DFT results

formula	space group	case	functional	result
TiMo7	Cmmm, No. 65	-	r²SCAN	formation energy from the elements -0.09 eV atom⁻¹
Ba2LiOsO6	Fm-3m, No. 225	substitutional W impurity at the Os site, 1 of 4 replaced	LDA	length of lattice vector a 7.999 angstrom; average of the 6 shortest interatomic distances from the doping site 1.926 angstrom; volumetric strain based on volume per atom 0.757 %
(001)-oriented B27 FeB surface	-	6.0 Å thick	GGA-PBE	average nearest-neighbor distance 1.895 angstrom; slab thickness d between the centres of the outermost atoms 4.930 angstrom; shortest interatomic contact 1.666 angstrom
HfSn2Se6	C2/m, No. 12	-	GLLB-SC	calculated E_g (direct) 0.946 eV